Computed values

When Ta at the coincidence interface of Ir(111) with bcc Ta(110) (energetically preferred site, coverage of one solute per 0.77 nm², surface cells matched 6:5, misorientation 19.5°, Ta in-plane strains 0.8% and -1.3%) is calculated with r²SCAN (remark: an idealized interface, with no sites tried inside the Ta), the shortest Ta-Ir distance from the solute is 2.68 Å, the Bader charge of the Ta solute is 1.76 e and the Voronoi volume of the Ta solute is 14.5 Å³.